[DFT-r2SCAN] AlP (F-43m), in shear on (111) along [-1-12], other stresses relaxed (remark: past the first instability in r2SCAN): Al-P bond length (most elongated bond of this type) under a shear strain of 28% = 2.468 Å, Al-P bond length (most elongated bond of this type) under a shear strain of 31.5% = 2.504 Å, Al-P bond length (most elongated bond of this type) under a shear strain of 32.9% = 2.520 Å, Al-P bond length (most elongated bond of this type) under a shear strain of 35% = 2.547 Å, Al-P bond length (most elongated bond of this type) under a shear strain of 38.5% = 2.586 Å